Simulation summary

r²SCAN predicts that substitutional Mn in cubic Al (aluminum) (Fm-3m, cubic) (108 atoms in the defect-free supercell) has a Bader charge on Mn of -0.35 e, a nearest Mn–Al separation of 2.78 angstrom, an off-center displacement of Mn of 0.00 angstrom, a number of atoms in the first coordination shell around Mn of 12, a relaxation volume ΔV_rel of -4.8 Å^3 and an average principal value of the force-dipole tensor of -2.8 eV.
r²SCAN gives migration of the Mn interstitial in cubic Ta (tantalum) (Im-3m, cubic) a Q_Bader(Mn), lowest-energy state of -1.05 e, a local magnetic moment on Mn in the most stable configuration of 0.0 Bohr magnetons, a ΔV_rel (ground state) of 16.8 Å^3 and a nearest manganese-tantalum separation in the lowest-energy state of 2.19 angstrom.